Computed values

COH* → OH* + C* on Si-terminated IrSi(011) (b < a < c setting) by optB88-vdW//rev-vdW-DF2 (remark: the same calculation in rev-vdW-DF2 missed its lab check) -> activation barrier from the adsorbed reactant 0.94 eV
elementary step RuCl2(CO)3* → RuCl2(CO)2* + CO* on Ru(0001) at an H precoverage of 9.8 nm⁻², in-plane cell area 1.02 nm² by rev-vdW-DF2 (remark: this method missed its lab check on clean surfaces' barriers) -> activation barrier from the adsorbed reactant 0.12 eV, energy of the transition state relative to the gas-phase reactant -3.50 eV, energy of the transition state less that on the clean surface, both relative to the gas 1.14 eV
the reaction Ti(cyclo[CCHCHCHCHCH])(C6H6)* → Ti(C6H6)* + cyclo[CCHCHCHCHCH]* on Si-terminated C49-TiSi2(021) (axes a < c < b) by rev-vdW-DF2 (remark: this method missed its lab check) -> activation barrier from the adsorbed reactant 0.53 eV
the reaction CH3CHCH2* → CH2CHCH2* + H* on Rh(211) by RPBE//rev-vdW-DF2 -> activation barrier from the adsorbed reactant 0.23 eV, energy of the transition state relative to the gas-phase reactant -0.53 eV
SiH2SiH2(ads) → 2 SiH2(ads) on NiSi2(111) with Si termination by r²SCAN+rVV10//rev-vdW-DF2 (remark: the same calculation in rev-vdW-DF2 missed its lab check) -> activation barrier from the adsorbed reactant 1.25 eV
C–Si bond cleavage in chemisorbed SiC, leaving C and Si adatoms on Mo(110) by rev-vdW-DF2 (remark: this method missed its lab check) -> activation barrier from the adsorbed reactant 0.30 eV
dissociation of adsorbed CH2CHCHCH into CHCHCHCH* and H* on Si-terminated t-MoSi2(112) (tetragonal) by rev-vdW-DF2 (remark: this method missed its lab check; the surface itself rearranges) -> activation barrier from the adsorbed reactant 1.50 eV
CH3_ad → CH2_ad + H_ad on Al-terminated γ-TiAl (110) by rev-vdW-DF2 (remark: this method missed its lab check) -> activation barrier from the adsorbed reactant 0.91 eV
surface reaction CH3C(N)NH2_ads → CH3C(N)NH_ads + H_ads on CoAl(110), Al/Co termination by RPBE//rev-vdW-DF2 -> activation barrier from the adsorbed reactant 1.04 eV
step Ni(CH3NC(CH3)NCH2)* → Ni* + CH3NC(CH3)NCH2* on the Al/Ni-terminated NiAl(110) surface by r²SCAN+rVV10//rev-vdW-DF2 (remark: the same calculation in rev-vdW-DF2 missed its lab check) -> activation barrier from the adsorbed reactant 0.58 eV
the reaction AlH(N(CH3)3)* → AlH* + N(CH3)3* on Al/Ir-terminated IrAl(110) by r²SCAN+rVV10//rev-vdW-DF2 (remark: the same calculation in rev-vdW-DF2 missed its lab check; a bond is so stretched that an adsorbate may be little more than its pieces; the saddle has no imaginary mode on a rigid slab) -> activation barrier from the adsorbed reactant 1.10 eV
CH3NH2* dissociation into CH3* and NH2* on the Co/Si-terminated CoSi(100) surface by RPBE//rev-vdW-DF2 (remark: only an estimate, as no saddle converged) -> activation barrier from the adsorbed reactant 1.95 eV, energy of the transition state relative to the gas-phase reactant 1.13 eV
CH3N(CH2)CH2CH2N(CH3)CH3* dissociation into CH3N(CH3)CH2CH2NCH3* and CH2* on the Ni/Si-terminated NiSi(111) surface by rev-vdW-DF2 (remark: this method missed its lab check) -> activation barrier from the adsorbed reactant 0.81 eV
reaction Ti(NH3)CpCl3* → Ti(NH2)CpCl3* + H* on N/Ti-terminated TiN(100) by optB88-vdW//rev-vdW-DF2 (remark: the same calculation in rev-vdW-DF2 missed its lab check) -> activation barrier from the adsorbed reactant 0.57 eV
elementary step Pt(PF3)* → Pt* + PF3* on the Si termination of PtSi(011) (cell with b < a < c) by RPBE//rev-vdW-DF2 (remark: the top lies below the separated reactants or products) -> activation barrier from the adsorbed reactant 1.90 eV
carbon-depositing step CCO* → CO* + C* on the (0001) face of cobalt by r²SCAN+rVV10//rev-vdW-DF2 (remark: the same calculation in rev-vdW-DF2 missed its lab check) -> activation barrier from the adsorbed reactant 1.04 eV
reaction Ir(EtCp)(cod)* → Ir(cyclo[CCH2CH2CHCHCH2CH2CH])(EtCp)* + H* on Ir(111) precovered with 1.2 (EtCp) per nm², 1.61 nm² cell, cod: 1,5-cyclooctadiene by optB88-vdW//rev-vdW-DF2 (remark: the same calculation in rev-vdW-DF2 missed its lab check on clean surfaces' barriers) -> activation barrier from the adsorbed reactant 0.79 eV
the reaction Hf(NH2)* → Hf(NH)* + H* on Hf/N-terminated HfN(100) by r²SCAN+rVV10//rev-vdW-DF2 (remark: the same calculation in rev-vdW-DF2 missed its lab check; the program warned about an electronic state; the barrier may be too low, as DFT didn't follow the whole path) -> activation barrier from the adsorbed reactant 0.79 eV
the reaction (Cp)* → CHCHCHCHCH* on Al/Rh-terminated RhAl(110) by r²SCAN+rVV10//rev-vdW-DF2 (remark: the same calculation in rev-vdW-DF2 missed its lab check) -> activation barrier from the adsorbed reactant 1.71 eV
CH3C(O)CHC(CH2)O_ads → CH3C(O)CHC(CH)O_ads + H_ads on silicon-terminated CoSi2(111) by optB88-vdW//rev-vdW-DF2 (remark: the same calculation in rev-vdW-DF2 missed its lab check; the surface itself rearranges) -> activation barrier from the adsorbed reactant 0.91 eV
CH3CHCH_ads → CH3CCH_ads + H_ads on silicon-terminated NbSi2(10-12) by optB88-vdW//rev-vdW-DF2 (remark: the same calculation in rev-vdW-DF2 missed its lab check) -> activation barrier from the adsorbed reactant 0.78 eV
reaction Al(N(CH3)2)(MeCp)* → Al(N(CH3)2)* + (MeCp)* on Al/Sc-terminated Al3Sc(111) by r²SCAN+rVV10//rev-vdW-DF2 (remark: the same calculation in rev-vdW-DF2 missed its lab check; the surface itself rearranges) -> activation barrier from the adsorbed reactant 0.36 eV
surface reaction CCC_ads → C2_ads + C_ads at the Al-terminated (100) surface of RuAl by rev-vdW-DF2 (remark: this method missed its lab check) -> activation barrier from the adsorbed reactant 1.34 eV
the reaction WCl6* → WCl5* + Cl* on W(110) by optB88-vdW//rev-vdW-DF2 (remark: the same calculation in rev-vdW-DF2 missed its lab check; it probably has a faster way to split) -> activation barrier from the adsorbed reactant 0.11 eV, energy of the transition state relative to the gas-phase reactant -3.07 eV